Calculated properties

With r2SCAN with HSE06 band edges, we obtain for a Sc contact on GaSb(110) (remark: this method failed a lab check: a barrier's change between two contacts on one III–V crystal; this method failed a lab check: a barrier's change between two nitrides or other such compounds on Si or Ge) an n-type Schottky barrier of 0.29 eV and a p-type Schottky barrier of 0.24 eV.